Computed values

## VB₂(10-12) deposited on AgAlTe₂(110)
r2SCAN+rVV10 results
remark: this method failed a lab check: work of separation
work per unit area to separate the interface into two free surfaces: 1.96 J/m²

## In(001) deposited on Mg(10-10), lattice match 2
r2SCAN+rVV10 results
work per unit area to separate the interface into two free surfaces: 1.24 J/m²
smallest cross-interface atomic separation: 2.84 angstrom
contact potential Vc: 0.498 eV